[PBEsol with ACBN0's U's] Tl3MnO4 (P63): mean U of the most electronegative anion's p shell by ACBN0 = 6.0 eV
[PBEsol with ACBN0's U's] delafossite CuCoO2 (R-3m): mean U of the most electronegative anion's p shell by ACBN0 = 5.0 eV